Computed values

Ga₃PAs₂ [I4/mmm], on the lattice of In3PAs2
functional: TM
N(E) within ~0.2 eV of E_F: 0.635 states/eV per atom

LaAgSi [I4₁md]
functional: mBEEF
N(E) within ~0.2 eV of E_F: 0.590 states/eV per atom

RbLiGeF₆ [P312], +3.6% shear strain between [0001] and [1-100]
functional: DFT-HSE06
calculated smallest valence-to-conduction band gap at the same k-point: 8.757 eV

Ga₂S₂Te [Cc]
functional: PET-MAD-S 1.6 (machine-learned potential)
volume: 25.8 Å^3/atom